DFT results

| Formula | Symmetry | System | Method | Result |
|---|---|---|---|---|
| HfZrIrW3 | R3m | - | DFT (PBEsol) | density of states within about 0.4 eV of the Fermi energy 0.784 states/eV per atom; isotropic shear modulus μ (Hill approximation) 86.98 GPa; isotropic Young's modulus in the Voigt–Reuss–Hill (VRH) scheme 233.0 GPa; highest Γ-point phonon frequency of the simulation cell 261.1 cm^-1; isotropic Poisson ratio (VRH) 0.339; aggregate compressional wave velocity VP 4.731 km s⁻¹ |
| Zr3TiN4 | Cmmm | neutral vacancy on the Zr sublattice (site 1 of 2), supercell of 32 atoms | DFT-LDA | density of states within about 0.4 eV of the Fermi energy 0.335 states/eV per atom |
| Ca2Ir3Si | R-3m | neutral vacancy on the Ca sublattice, supercell of 24 atoms | HSE06 hybrid DFT | density of states within about 0.4 eV of the Fermi energy 0.462 states/eV per atom |
| La2Pd3AuAs4 | C222 | Zr replacing La, 1-in-6 replacement | HSE06 hybrid DFT | density of states within about 0.4 eV of the Fermi energy 0.281 states/eV per atom |
| Zr2TiIn | P4/mmm | - | GAM | density of states within about 0.4 eV of the Fermi energy 1.185 states/eV per atom |
| Co2Ni2Ru3 | Cm | - | HSE06 hybrid DFT | density of states within about 0.4 eV of the Fermi energy 0.529 states/eV per atom; spin polarization P close to the Fermi level -15.25 %; highest spin moment of any atom 2.112 μ_B |
| hP12-tungsten diboride | P6_3/mmc | Ga replacing W, 1-in-16 replacement | optB86b-vdW | density of states within about 0.4 eV of the Fermi energy 0.277 states/eV per atom |
| Ag6NiF8 | R-3 | - | r2SCAN meta-GGA | density of states within about 0.4 eV of the Fermi energy 0.186 states/eV per atom; spin polarization P close to the Fermi level -62.38 %; highest spin moment of any atom 1.723 μ_B |